{"compound": "ZnInAlS4", "space_group": "I-4, #82", "method": "HSE06", "remark": "doubtful", "hole conductivity effective mass (directional harmonic mean) [mₑ]": 0.587}
{"compound": "Ca3BeN2O", "space_group": "P4/mmm, #123", "method": "LDA", "hole conductivity effective mass (directional harmonic mean) [mₑ]": 0.687}
{"compound": "AuLi2PSe4", "space_group": "I-42m, #121", "method": "PBEsol", "hole conductivity effective mass (directional harmonic mean) [mₑ]": 0.984, "highest Γ-point phonon frequency of the simulation cell [cm^-1]": 412.8}
{"compound": "NaRhS2", "space_group": "P-3m1, #164", "method": "r2SCAN", "hole conductivity effective mass (directional harmonic mean) [mₑ]": 1.339}
{"compound": "Ca3Mg3N4", "space_group": "C2, #5", "method": "r2SCAN", "remark": "doubtful", "hole conductivity effective mass (directional harmonic mean) [mₑ]": 0.859}
{"compound": "CaMgC3", "space_group": "Pmn2_1, #31", "method": "PBEsol+D3(BJ)", "hole conductivity effective mass (directional harmonic mean) [mₑ]": 1.216}
{"compound": "Mg2Cd3ZnTe6", "space_group": "P-4m2, #115", "method": "PBEsol", "hole conductivity effective mass (directional harmonic mean) [mₑ]": 0.249, "Voigt–Reuss–Hill shear modulus [GPa]": 14.17, "modulus of elasticity (Hill average) [GPa]": 38.09, "C11 [GPa]": 63.86, "C12 [GPa]": 23.45}
{"compound": "K4H2O2BrCl", "space_group": "Pm, #6", "method": "PBEsol", "remark": "doubtful", "hole conductivity effective mass (directional harmonic mean) [mₑ]": 2.850}
{"compound": "CsKCd2OSe2", "space_group": "Cm, #8", "method": "r2SCAN", "hole conductivity effective mass (directional harmonic mean) [mₑ]": 0.739, "highest Γ-point phonon frequency of the simulation cell [cm^-1]": 565.9, "ΔE_mix vs. C2/m Cs2Cd2OSe2 and C2/m K2Cd2OSe2 [meV per atom]": 8.856}
{"compound": "TiSi4C5", "space_group": "Imm2, #44", "method": "r2SCAN", "remark": "doubtful", "hole conductivity effective mass (directional harmonic mean) [mₑ]": 0.904}
{"compound": "half-Heusler HfPtGe", "space_group": "F-43m", "method": "PBEsol", "hole conductivity effective mass (directional harmonic mean) [mₑ]": 0.317, "Voigt–Reuss–Hill shear modulus [GPa]": 65.77, "modulus of elasticity (Hill average) [GPa]": 174.1, "C11 [GPa]": 227.3, "C12 [GPa]": 132.9}
{"compound": "Zn2OS", "space_group": "I-42d, #122", "method": "HISS", "hole conductivity effective mass (directional harmonic mean) [mₑ]": 0.747, "Voigt–Reuss–Hill shear modulus [GPa]": 43.28, "modulus of elasticity (Hill average) [GPa]": 115.2, "C11 [GPa]": 143.8, "C12 [GPa]": 96.17, "C13 [GPa]": 97.60}
{"compound": "Sc2Se3", "space_group": "P2_1/m, #11", "method": "PBEsol", "hole conductivity effective mass (directional harmonic mean) [mₑ]": 0.350, "Voigt–Reuss–Hill shear modulus [GPa]": 25.09, "modulus of elasticity (Hill average) [GPa]": 62.97, "VRH Poisson's ratio": 0.255, "longitudinal wave velocity of the polycrystalline aggregate [km s⁻¹]": 4.079}
{"compound": "ordered Zr0.25Ti0.75F2", "space_group": "R3m, #160", "method": "rVV10", "hole conductivity effective mass (directional harmonic mean) [mₑ]": 1.525, "Voigt–Reuss–Hill shear modulus [GPa]": 35.83, "modulus of elasticity (Hill average) [GPa]": 88.82, "C11 [GPa]": 226.6, "C12 [GPa]": 45.56, "C13 [GPa]": 16.49}
{"compound": "CaSr2As2", "space_group": "P-3m1, #164", "method": "PBEsol", "hole conductivity effective mass (directional harmonic mean) [mₑ]": 0.249, "Voigt–Reuss–Hill shear modulus [GPa]": 16.75, "modulus of elasticity (Hill average) [GPa]": 44.04, "C11 [GPa]": 64.35, "C12 [GPa]": 35.61}
{"compound": "KSiO2H", "space_group": "Cmcm", "method": "r2SCAN", "remark": "doubtful", "hole conductivity effective mass (directional harmonic mean) [mₑ]": 4.798}